Calculated properties

| crystal | space group | case | method | remark | result |
|---|---|---|---|---|---|
| CdAl2SiN4 | Cmc2_1, #36 | - | HSE06 | - | volume 11.1 Å³/atom |
| CuAl2PN4 | I-4, #82 | - | r²SCAN+rVV10 | - | volume 9.9 Å³/atom |
| Sc6WN8 | Fm-3m, #225 | (100) surface plane | r²SCAN | - | surface energy 1.22 J/m2 |
| Nb7Tl2C6 | P-3m1, #164 | - | r²SCAN | - | net magnetic moment 0.00 μB/atom |
| Ta2O5 | Pnma, #62 | - | r²SCAN | - | bulk modulus 68 GPa |
| Nd5CdTe4 | I4/m, #87 | - | r²SCAN+rVV10 | 4f levels left out | theoretical band gap 0.00 eV |
| Ba3CaSn2RuO10 | P-1 | (001) surface | r²SCAN | - | work function 2.71 eV |
| Cs3ZrNbAs4 | P2_12_12_1, #19 | - | r²SCAN | - | net magnetic moment 0.00 μB/atom |